According to TASK, Ag$_2$CdSnTe$_2$SSe [P1] has an effective mass of electrons of 0.12 m₀.

According to r²SCAN+D3(BJ)-ATM, CsClF2 [Pnnm] (remark: doubtful: it relaxed to a cell whose proportions differ from the given one's by over 8%) has an effective mass of electrons of 3.40 m₀.

At the GGA-PBEsol level, ordered Cd$_{0.25}$Mg$_{0.75}$Te [Pmm2] shows an effective mass of electrons of 0.15 m₀.

According to r²SCAN+D3(BJ), a 2D form of scandium(III) sulfide (Sc$_2$S$_3$) [P-3m1] (1L nanosheet) has an effective mass of electrons of 0.84 m₀.

According to HISS, a 2D form of SnZnSSe [P3m1] (3L) (remark: doubtful: the cells may differ in a second way, such as a distortion that only some of them made, so their differences needn't come from the stated change) has an effective mass of electrons of 0.48 m₀.

At the r²SCAN level, BaCa$_3$Zn$_2$N$_2$Sb$_2$ [Pm] shows an effective mass of electrons of 0.82 m₀.

According to r²SCAN+rVV10, Mo$_4$S$_2$Te$_5$Se [Pm] has an effective mass of electrons of 0.60 m₀.

At the WC level, CaLaAgTe$_3$ [P2$_1$/m] shows an effective mass of electrons of 0.41 m₀.

At the EV93 level, AgAuAl$_2$STe$_3$ [P1] shows an effective mass of electrons of 0.15 m₀.

At the TM level, ordered Rb$_2$Se$_{0.5}$Te$_{0.5}$ [R-3m] shows an effective mass of electrons of 0.31 m₀.

According to rVV10, a 2D form of Bi$_2$Sb$_4$S$_3$Te$_6$ [Cm] (1L nanosheet) has an effective mass of electrons of 0.13 m₀.

At the DFT-LDA level, a 2D form of stannous chloride (SnCl$_2$) [C2/m] (2L) shows an effective mass of electrons of 0.60 m₀.

At the r²SCAN+D3(BJ) level, Ba3PbO4 [Amm2] shows an effective mass of electrons of 0.99 m₀.

According to HSE, Mg$_2$ZnHgSe$_2$Te$_2$ [Amm2] has an effective mass of electrons of 0.13 m₀.

According to PBEsol+D3, Mg$_2$CdZn$_2$Se$_5$ [I-4m2] has an effective mass of electrons of 0.13 m₀.

According to GGA-PBEsol, K$_4$Ag$_3$AuC$_8$ [Fmmm] has an effective mass of electrons of 0.33 m₀.